First-principles data

diamond cubic silicon (space group #227), pair made of substitutional Zn and the H interstitial, charge -1, Cs symmetry, local vibrational mode: the 2nd highest of 2; r²SCAN (remark: less sure, as it changed much in a smaller cell); harmonic wavenumber: 678 cm-1; harmonic wavenumber (³⁰Si in place of ²⁸Si at a Si 1.50 Å from the defect's H): 675 cm-1
α-quartz SiO2 (space group P3221), B on Si's site next to interstitial K, charge 0, C1 symmetry, local vibrational mode: the highest of 2, in a phonon gap; HSE06 at r2SCAN's lattice (remark: its lab check passed, but had no case like this; the structure may be metastable in r2SCAN); harmonic wavenumber: 981 cm-1
(0001)-oriented β-Si3N4 with 6.0 NH2 and 6.0 NH surface species per nm², band of the antisymmetric N-H stretch of weakly hydrogen-bonded NH2 bonded to Si (2 modes per cell) at the reacting site after the step N-H* + Hf(MeCp)2Me(OMe) → N-Hf(MeCp)2(OMe)* + CH4, supercell cross-section 1.5 nm²; rev-vdW-DF2 (remark: such values missed their lab check in r2SCAN+rVV10; the product may have lower forms); harmonic wavenumber (intensity-weighted mean): 3486 cm-1
monoclinic hafnia (space group #14), pair made of the H interstitial and the O self-interstitial, charge -1, C1 symmetry, local vibrational mode: the highest of 3, mainly a stretch of O-H; PBEsol at r2SCAN's lattice; harmonic wavenumber: 3446 cm-1
bare Co(0001) surface, band of the twist of CH2 bonded to C and S (mixed with the rock of CH3 bonded to C; the lower in wavenumber of 2 such; one mode per cell) at the reacting site after the step EtSH → SEt* + H* (EtSH dissociates at a bond to H), supercell cross-section 0.8 nm²; r2SCAN+rVV10 (remark: such values missed their lab check in r2SCAN+rVV10; the product may have lower forms); harmonic wavenumber: 1003 cm-1; harmonic wavenumber with D in place of H: 743 cm-1
4H-SiC(0001), with one H on each top Si atom, band of the Si-H stretch of SiH bonded to three C (12 modes per cell), 1.0 nm² cell; rev-vdW-DF2; harmonic wavenumber (intensity-weighted mean): 2133 cm-1
gaseous CS2, name: carbon disulfide; ωB97X-D3(BJ); harmonic wavenumber (mode 1 of 4 in ascending order): 420 cm-1; harmonic wavenumber (mode 2 of 4 in ascending order): 421 cm-1; harmonic wavenumber (mode 3 of 4 in ascending order): 703 cm-1; harmonic wavenumber (mode 4 of 4 in ascending order): 1597 cm-1
OH-terminated α-Al2O3(0001) with 15.3 bridging OH nm⁻², band of the skeletal bend at C bonded to three C (2 modes per cell) at the reacting site after the step O-H* + Hf(MeCp)2Me(OMe) → O-Hf(MeCp)2(OMe)* + CH4, supercell cross-section 1.4 nm²; r2SCAN+rVV10 (remark: such values missed their lab check in r2SCAN+rVV10; the product may have lower forms); harmonic wavenumber (intensity-weighted mean): 656 cm-1
fully passivated Ge(100)-2×1 with one OH on each dimer atom along one side of the row and one H on each along the other, band of the bend of OH bonded to Ge (the lower in wavenumber of 2 such; one mode per cell) at the reacting site after the step O-H* + SiMe3(NMe2) → O-SiMe3* + HNMe2, supercell cross-section 1.3 nm²; PBEsol (remark: the product may have lower forms); harmonic wavenumber: 877 cm-1
zircon-type hafnium silicate, H interstitial, charge +1, C1 symmetry, local vibrational mode: the 2nd highest of 4, a bend or wag of H across its bond to O; RPBE at r2SCAN's lattice; harmonic wavenumber: 1236 cm-1